DFT results

PBE predicts that Si2GeSn (space group Pmm2) (+3% biaxial strain in the (001) plane, other dimensions held) (remark: without LO-TO splitting) has a highest Γ-point phonon frequency of 386 cm^-1.